Simulation summary

- Sn_6/ML-MoTe2 (ML = monolayer), best structure from the search, no reaction with the substrate: PBEsol (remark: the same calculation in r2SCAN+rVV10 missed its lab check) Eb = [n E_adatom/slab − E_cluster/slab − (n − 1) E_slab]/n 1.71 eV, reaction energy for cluster(N) → cluster(N−1) + isolated adatom, all adsorbed 2.44 eV, dissociation energy into adsorbed 4-atom and 2-atom clusters 2.72 eV, dissociation energy into adsorbed 3-atom and 3-atom clusters 2.71 eV